[PBEsol ΔSCF on r²SCAN+rVV10 geometries] Ru(0001), with a full layer of H in fcc hollows, surface Ru atom (bonded to 4 H and 9 Ru, and to Si of the adsorbate; 0.3 Å above the adsorbate-free surface's top heavy atom; one of 2 alike) beside intact adsorbed SiH3(NEt2), coverage 0.99 per nm² (remark: its lab check passed, but had no case like this): Ru 3d5/2 binding energy (referenced to the Fermi level, calibrated to one measured line) = 279.92 eV, Ru 3d5/2 binding energy shift relative to the substrate peak = -0.07 eV